Computed values

VAl2O5 in Cmcm, no. 63 by r²SCAN+U, with HSE06's ε∞ -> εs 17.3
scheelite HfGeO4 by r²SCAN -> εs 16.2
SnIn2ZnP4 in I-42m, no. 121 by r²SCANh -> εs 12.0
chalcopyrite GaLiTe2 by r²SCANh -> εs 8.7